DFT results

With DFT (PBEsol), we obtain for orthorhombic bismuth metasilicate (Cmc2₁) a calculated electronic band gap of 2.68 eV. Calculations on Ba6Ni5O15 (R32) with r2SCAN meta-GGA yield a ΔHf of -2.05 eV/atom. Calculations on a (001) slab of TaNb₂Si₆ (C222) (d_slab = 6.6 Å) with r2SCAN meta-GGA yield a workfunction of 4.08 eV. Calculations on Zn on the Li site (Zn_{Li}) in Li₂CrF₆ (P4₂/mnm) (site fraction 1/8) with r2SCAN meta-GGA yield a net spin magnetization integrated over the cell of 9 μB and a largest atomic spin magnetic moment of 2.076 μB.